Calculated properties

| Formula | Space group | System | Theory | Result | measured |
|---|---|---|---|---|---|
| intermetallic TiCu | Pmma, orthorhombic | - | PBE | mass density 6.434 g/cc; avg. NN distance rNN 2.642 angstrom; lattice constant a 4.424 angstrom; lattice constant b 2.751 angstrom; cell length c 4.725 angstrom; mean bond length between the Cu site and its 12 nearest neighbours 2.722 angstrom | TiCu (amorphous): density = 6.25 g/cm³ |
| InGaN2 (indium gallium nitride) | R-3m, rhombohedral | at 16 GPa | PBEsol | lattice constant a 3.066 angstrom; cell length c 15.11 angstrom; mass density 8.604 g/cc; avg. NN distance rNN 2.139 angstrom; distance from gallium to the closest atom in its first coordination shell 2.103 angstrom; maximum distance from Ga to its first-shell neighbors 2.103 angstrom | - |